DFT results

HSE06 run on tetragonal MgHgZn₂Se₄ (magnesium mercury zinc selenide) in I4̄ finished: elastic constant C44 = 30.58 GPa, Poisson's ratio (Hill average) = 0.325, longitudinal speed of sound in a polycrystal = 3.928 km/s, transverse speed of sound in a polycrystal = 1.999 km/s, elastic Debye temperature = 227.0 K